Computed values

compound; symmetry; case; method; calculated smallest direct gap [eV]
tetragonal Mg2SeTe3Zn2; No. 115; -; r2SCANh; 2.706
In2GaAlAs4; I-4; on the lattice of In2GaAlP4; DFT (PBEsol); 1.040
trigonal As4CaMg5; No. 164; under biaxial strain of -3% in the (10-10) plane; DFT (PBEsol); 1.200
MgCdSe2; P-4m2; -; MVS; 2.701
Ruddlesden-Popper F7K3Zn2; -; -; PBE0; 8.749
trigonal Cd3STe3Zn; No. 156; -; TASK; 1.280
Al2AsSb; Pmn21; -; DFT (PBEsol); 0.660
Y2SiMoO8; I-4; -; HSE06 hybrid DFT; 4.000